* (3-dimethylaminopropyl)dimethylindium adsorbed on fluorinated bixbyite In2O3(111), with 10.1 F per nm², molecularly adsorbed at 0.56 per nm²: r2SCAN+rVV10 (remark: partly dissociated, with a bond stretched by over 18%; one of several forms of this termination; a bond of the surface opens) min. d(In–F), adsorbate In to surface F 2.15 Å, min. d(C–In), adsorbate C to surface In 2.16 Å, maximum adsorption-induced In–C bond length change 1.901 Å, maximum adsorption-induced In–N bond length change 0.297 Å, largest Δd(C-C) on adsorption 0.012 Å
* gas-phase electron-impact dissociative ionization RuBr(CO)3 + e⁻ → Br⁺ + Ru(CO)3 + 2e⁻: PBE0-D3(BJ)//ωB97X-D3(BJ) (remark: not checked against measurements) 0 K thermochemical threshold energy 14.81 eV
* HF2⁻-induced Si–Si cleavage of SiF3-SiH3 in water (cluster model for Si), explicit solvation by 3 further H2O, 1 mol dm⁻³ etchant, by an associative mechanism: r2SCAN-D4/SMD//B3LYP-D4 (remark: this method missed its lab check; in ωB97M-V/SMD it lies below a neighboring minimum, so is no barrier from that side) first transition-state free energy referenced to the reactants at infinite separation (silicon–fluorine bond formation, 25 °C) 15.4 kJ mol⁻¹
* Ruddlesden-Popper-type Sr3Ti2O7 with lead substituting for 1 of the strontium atoms in 2 formula units, stress-free, space group P1, the ideal Ruddlesden-Popper cell's axes a ≤ b: PBEsol (remark: not checked against measurements; includes local shifts around the defects) average a-axis polar displacement of titanium atoms 0.005 Å, average polar displacement of Ti along b 0.044 Å, average polar displacement of Ti along c 0.008 Å
* an isolated pair of neutral Br and Bi atoms, lowest electronic state found, relative to the separate atoms: scalar-relativistic LDA (remark: not checked against measurements; lacks spin-orbit coupling, which matters here) interaction energy at a separation of 1.8 Å 6.653 eV, interaction energy at a separation of 2 Å 0.360 eV, interaction energy at a separation of 2.2 Å -2.392 eV, interaction energy at a separation of 2.4 Å -3.390 eV
* Ta (elemental tantalum) (space group Im-3m, no. 229), under [210] uniaxial tensile stress: r2SCAN ρv² of the slowest elastic wave at 17.5% elongation -1.2 GPa
* Cl + W system (two neutral atoms in free space), lowest electronic state found, classical scattering, repulsive part of the potential, vs. center-of-mass energy: scalar-relativistic LDA (remark: not checked against measurements) diffusion cross-section Q⁽¹⁾ at E = 100 eV 4.05 Å², diffusion cross-section Q⁽¹⁾ at E = 300 eV 2.54 Å², diffusion cross-section Q⁽¹⁾ at E = 1000 eV 1.36 Å², diffusion cross-section Q⁽¹⁾ at E = 3000 eV 0.703 Å²
* AlH3Cl adsorbed on Rh(111): optB88-vdW//rev-vdW-DF2 (remark: the same calculation in rev-vdW-DF2 missed its lab check) formation energy relative to Al(s), HCl(g) and H2(g) -4.29 eV